DFT results

Calculations on the recoil ejection of Cu from the surface of surface obtained by adding 11.2 Cl atoms per nm² to bare Cu(110) (kick along the outward normal to the Cu atom, which has 3 Cu-Cu and 3 Cu-Cl bonds to the surface and lies 0.84 Å below the highest atom, 0.72 nm² cell at 0 K) with r2SCAN yield a mean Cu-Cu anchoring bond length, pre-kick of 2.67 Å, a mean copper-chlorine bond length to the surface before the kick of 2.22 Å, a net Bader charge of the kicked copper atom prior to recoil of 0.59 e, a pre-recoil average Bader net charge of the chlorine atoms bonded to it of -0.53 e and a pre-recoil average Bader net charge of the copper atoms bonded to it of 0.35 e.